Calculated properties

gas-phase dissociation Ir(MeCp)(CO)2 → Ir(CO)2 + MeCp by r2SCAN-D4//ωB97X-D3(BJ) (remark: not checked against measurements) => BDE(0 K) 4.04 eV
the reaction Ti(CH3CH(CH3)O)4(NH3)* → Ti(CH3CH(CH3)O)3(NH3)* + CH3CH(CH3)O* on N/Ti-terminated TiN(100) by RPBE//rev-vdW-DF2 (remark: this method puts whole depositions too far uphill) => ΔEr (each adsorbed species calculated separately) 0.16 eV
Ru(acac)2(CO)2 adsorbed on Ru(10-15), acac: acetylacetonate by optB88-vdW//rev-vdW-DF2 (remark: the same calculation in rev-vdW-DF2 missed its lab check; some starts fell apart, so it may be short-lived) => adsorption energy, with more negative values meaning stronger binding -3.34 eV, formation energy referenced to solid Ru and gas-phase CH₄, H₂O and H₂ 10.44 eV
SrTiO₃ (amorphous), reaction Ti-O + H2O → Ti-OH + H-O of one molecule with one Ti-O bond, at one 1.76 Å bond picked for a low transition state, with the attacked Ti bonded to 5 O, and the leaving O to 1 Ti and 2 Sr at angles of 96° and 141° to the bond by r2SCAN on r2SCAN+rVV10 geometries (remark: barely checked against measurements; a learned potential made the glass; other bonds change too; probably about 0.2 eV too low, to judge by coupled cluster on molecules; the search is unsure in glasses with a metal; includes the molecule's move from another atom, where it may react more easily; the attacked bond doesn't fully break) => activation energy Ea from the lowest-energy pre-reaction state at the bond 0.14 eV
Ru vacancy in a stack of amorphous HfO2 between Ru(0001) electrodes, 4.2 Å inside the electrode from interface 1, at a site bonded to 12 Ru, 10.5×10¹³ per cm² by PBEsol (remark: one site in one model; only its sign was checked against measurements) => electron Schottky barrier shift (positive if the effective work function rises) -0.03 eV
monoclinic (P21/c) ZrO₂ where Y and Ce occupy 6.25% and 3.12% of the cation sites and compensating vacancies occupy 1.56% of the O sites, stress-free, one quasi-random Zr29Y2CeO63 cell by PBEsol => shortest axis of the pseudocubic unit cell 5.158 angstrom, intermediate pseudocubic lattice parameter 5.227 angstrom, pseudocubic long-axis length 5.313 angstrom
F-capped α-cristobalite SiO₂ (101) facet (4.9 F per nm²) further modified by swapping out single O atoms for 2 F each at a density of 3.7 swaps per nm², reaction O(surface) + F2(g) → 2 F(surface) + 1/2 O2(g), 1.63 nm² cell by r2SCAN+rVV10 (remark: not checked against measurements) => coverage-averaged reaction energy, 0 → this coverage -3.99 eV
otherwise H-terminated Si(001)-2×1, band of the Ge-H stretch of GeH2 bonded to two Si (the lower in wavenumber of 2 such; one mode per cell) at the reacting site before the step Cl* + H* → HCl(g) (with both atoms from the first of two neighbouring top atoms that aren't dimerised (SiH-Cl and GeH-H); each site atom also has an outer H), 2.4 nm² cell by PBEsol (remark: not checked against measurements) => absolute IR intensity A per cell (E-field perpendicular to the surface) 5.3 km/mol
short-circuited capacitor of tetragonal P4mm KNbO₃(001) with VN(001) electrodes, 17 cation planes thick, ending in KO, rock-salt VN strained to fit the film, abrupt single-domain model, polarity named as it started by PBEsol on r2SCAN+rVV10 geometries (remark: not checked against measurements; the film lost most of its polarization as it relaxed; carriers spilled into the film in r2SCAN+rVV10, so barriers and fields reflect a pinned band edge, not the interface; rough, as the potential in the film isn't linear) => Ez in the film (+z along the out-of-plane polarization) -0.1 MV/cm
rupture of the Si–Br bond in SiH₃-Br on reaction with F⁻ in aqueous medium, 3 further explicit waters, etchant at 1 mol/L, associative path by r2SCAN-D4/SMD//B3LYP-D4 (remark: this method missed its lab check; the change with temperature is unreliable; rough, as its top isn't a saddle) => log10(k_Eyring/s⁻¹) per bond at 80 °C with 1 mol/L etchant 7.4
F on O's site in amorphous In-Ga-Zn oxide (In:Ga:Zn = 1:1:2), at an O site originally bonded to Ga at 1.80 Å, Ga at 1.88 Å, Zn at 1.96 Å by HSE06 (relaxed in HSE06) (remark: a learned potential made the glass; not checked against measurements; one site in one model) => incorporation energy of ½F₂ into the O vacancy (initial charge 0, final charge +1, Fermi energy at the CBM, negative if exothermic) -3.88 eV, incorporation energy of ½F₂ into the O vacancy (initial charge +2, final charge +1, Fermi energy at the CBM, negative if exothermic) -4.04 eV
amorphous 2:1:3 indium-gallium-zinc oxide, O atom (bonded to 1 In, 1 Ga and 1 Zn; 2.55 Å from the defect) at an O vacancy (charge 0; the missing O was bonded to 1 In, 2 Ga and 1 Zn; nearest metals Ga at 1.5 Å, In at 1.9 Å, Zn at 2.0 Å, Ga at 2.4 Å and In at 3.2 Å) by LAK on r2SCAN geometries (remark: such values missed their lab check; a learned potential made the glass; the sign means little, as η is near 1) => C_Q(¹⁷O) 4.16 MHz
gaseous AlCl(OtBu), name: (tert-butoxo)chloroaluminium by ωB97M-V without VV10//ωB97X-D3(BJ) => permanent electric dipole moment 1.28 D
InGaZnO₄ (No. 10), pair made of antisite Ga on the Zn sublattice and a vacant O site, with its cations ordered, on the O site with 3 In + 1 Zn neighbours at a mean 2.12 Å, net spin 1 μB at charge +2 and 0 μB at charge +1, in a metastable form at charge +1 by r2SCAN (remark: one charge is never the lowest (negative U); the pair isn't bound at some charges; from an extrapolated curve; such values missed their lab check) => Franck–Condon shift dFC in charge state +1, from the geometry of charge state +2 0.89 eV
AuAl₂ (No. 225), C at a vacancy trap on the Au sublattice, C next to 6 Al, including the vacancy's formation, C taken from diamond, removed Au referred to the pure element by PBEsol on rescaled r2SCAN geometries (remark: not checked against measurements) => heat of solution without zero-point correction 3.68 eV
hexagonal MoSi₂(101̄1) surface reaction Si₂H₆(ad) + Br(ad) → SiH₃SiH₂(ad) + HBr(ad) (Si termination) by RPBE//rev-vdW-DF2 (remark: the surface itself rearranges) => ETS − EIS, with the reactants adsorbed separately as the initial state 1.77 eV
a free-standing (001) film of 6 cation layers cut from polar orthorhombic (Pca21) HfO2, polar axis c, with 1 HCl taken up on each face per 26 Å² cell, faces named by its polarization as cut by r2SCAN+rVV10 (remark: not checked against measurements; the film left that phase as it relaxed, and what it became depends on the search; rough, as the bare film leaves this phase) => ΔE per adsorbed HCl with respect to the clean film (negative when adsorption is favored) -2.220 eV
amorphous 10:1:1 indium-gallium-zinc oxide, In atom (bonded to 6 O; 2.66 Å from the defect) at interstitial H (charge -1; as a hydroxyl; nearest metals In at 2.6 Å, Ga at 2.7 Å, In at 2.7 Å, In at 2.7 Å and In at 2.8 Å) by HSE06 on r2SCAN geometries (remark: such values missed their lab check, which had only other elements; a learned potential made the glass; it may ionize in a larger cell; metals trap two of the electrons, and in HSE06 such forms are almost never as stable as charge +1) => ¹¹⁵In quadrupolar coupling constant C_Q 213 MHz
NO overlayer on HfN(100) with both Hf and N exposed, 1.03 nm² cell by optB88-vdW//rev-vdW-DF2 (remark: not checked against measurements; the surface itself rearranges; at best metastable in rev-vdW-DF2; a structure isn't fully relaxed; may be far too high, as forms that rebuild the surface were set aside) => average E_ads at 7.8 adsorbates/nm², negative for exothermic adsorption -2.67 eV
a-In-Ga-Zn-O (In:Ga:Zn = 5:1:6) containing an H_i defect, 162-atom sample no. 6 by HSE06 (remark: a learned potential made the glass; not checked against measurements; the RPA puts such levels lower in energy) => conduction band minimum minus the (+1/-1) transition level from the lowest formation energy over sites in each charge state (only the hydride included for -1) -0.95 eV, defect level +1/-1 below EC (positive = below the CBM), with each charge state at its minimum-energy site -0.75 eV
am-Al₂O₃ with a surface F concentration of 7.2 at./nm², surface Al atom (bonded to 4 O and F, and to Cl of the adsorbate; 1.7 Å below the adsorbate-free surface's top heavy atom) beside intact adsorbed ZrCl4, coverage 0.90 per nm² by PBEsol ΔSCF on r2SCAN+rVV10 geometries (remark: its lab check passed, but had no case like this; one small patch, and a learned potential made the glass; the surface is metastable, as it has a lower form; its calibration, in a metal, may not carry over; a bond of the surface opens) => Al 2p3/2 binding energy (referenced to the vacuum level of the adsorbate-free surface, calibrated to one measured line) 81.29 eV
isolated Ne⁰–Mn⁰ atom pair, lowest electronic state found, relative to the separate atoms by scalar-relativistic MP2 (remark: not checked against measurements) => two-body interaction energy at 2.6 Å separation 0.252 eV, two-body interaction energy at 2.8 Å separation 0.153 eV, two-body interaction energy at 3 Å separation 0.090 eV, two-body interaction energy at 3.25 Å separation 0.043 eV
a-InZnO (In:Zn = 1:3), Zn atom (bonded to 5 O; to 4 O without the defect; 3.70 Å from the defect) at interstitial H (charge -1; as H on metal; nearest metals Zn at 1.6 Å, Zn at 1.9 Å, In at 2.7 Å, Zn at 2.9 Å and Zn at 2.9 Å) by r2SCAN (remark: such values missed their lab check; a learned potential made the glass; usually not the lowest form at this charge; includes a lasting rearrangement of the glass) => ⁶⁷Zn quadrupolar coupling constant C_Q -23.3 MHz, asymmetry parameter η of the electric field gradient tensor 0.41
gas-phase reaction MoCl5 + cyclo[CH2SiH2CH2SiH2] → Mo(CH2SiH2CH2SiH2Cl)Cl4, second reactant: a molecular model of a carbosilane ring of two Si; surface modeled: a low-k organosilicate by transition-state theory with Eckart tunneling on PW6B95-D3(BJ)//ωB97X-D3(BJ) (ωB97X-V for some structures) (remark: not checked against measurements) => log10 k at 100 °C (high-pressure limit, k in cm³ molecule⁻¹ s⁻¹) -25.3, log10 k at 200 °C (high-pressure limit, k in cm³ molecule⁻¹ s⁻¹) -23.2, log10 k at 300 °C (high-pressure limit, k in cm³ molecule⁻¹ s⁻¹) -21.8, log10 k at 400 °C (high-pressure limit, k in cm³ molecule⁻¹ s⁻¹) -20.8